Within EV93, FeCoSn in P6₃/mmc is found to have a calculated band-gap energy of 0.0 eV. CaAt₂ in P3̄m1 was studied in r²SCAN+D3(BJ) (remark: doubtful), where its electron effective mass m* equals 0.68 mₑ. Within rev-vdW-DF2, ScICl in C2/m is found to have an electronic DOS in a window of about ±0.4 eV centered on the Fermi energy of 0.764 states/eV per atom. NiAgCu₂In₂ in P3m1 was studied in WC, where its electronic DOS in a window of about ±0.2 eV centered on the Fermi energy equals 0.305 states/eV per atom. rock-salt LiBr was studied in DFT (PBEsol), where its total energy per atom referenced to the wurtzite (B4) structure equals -15.24 meV per atom. Tl2CaPbBr6 in Fm-3m was studied in DFT (PBEsol), where its mean atomic volume equals 37 A^3/atom. Within r²SCAN+SOC, Ba₄Zn₆AlTlSn₈ in I4̄2m (remark: doubtful) is found to have an electronic DOS in a window of about ±0.4 eV centered on the Fermi energy of 0.236 states/eV per atom. Within DFT (PBEsol), La₂Ni₂SnSiAs₂ in P4mm (+1% biaxial strain in the (001) plane, other dimensions held) is found to have an electronic DOS in a window of about ±0.2 eV centered on the Fermi energy of 0.632 states/eV per atom, an E(ε) − E(0) of 2.456 meV per atom and an average in-plane stress (σ_xx + σ_yy)/2 (tensile > 0) of 1.873 GPa. Within PET-OMAD-S (machine-learned potential), Cs₂ZrBr₅Cl in I4mm is found to have a lowest zone-center optical phonon frequency (negative if imaginary) of 25.31 cm^-1. Within HSE06 hybrid DFT, K₂PbCd₂Te₄ in C2/m (-1% uniaxial strain along [100]) is found to have a calculated band-gap energy of 1.8 eV. Within HSE06 hybrid DFT, YIn3Ge4O14 in R-3m is found to have a calculated min. direct gap of 3.568 eV. Within r2SCAN meta-GGA, LaZn₂GeC in Cmcm is found to have a maximum first-shell bond length around carbon of 1.965 Å. MgAlInHfO₆ in R3 was studied in LDA (VWN), where its calculated min. direct gap equals 3.569 eV. Cd₃BiCl₃ in Pm was studied in r2SCAN meta-GGA (remark: doubtful: the cells may differ in a second way, such as a distortion that only some of them made, so their differences needn't come from the stated change), where its D_calc equals 4.751 g cm⁻³ and its average nearest-neighbor distance at the 4-coordinate Bi site equals 2.818 Å. C₇H₇IN₂O in P1̄ was studied in DFT-LDA (remark: doubtful: it includes the strain energy of another functional's geometry), where its heat of formation equals -0.3 eV per atom. AuCu in Pm3̄m (+2.4% biaxial strain in the (001) plane) was studied in AM05 (remark: doubtful: the k-mesh, or the interpolation on it, may be too coarse), where its E(ε) − E(0) equals 0.845 meV per atom.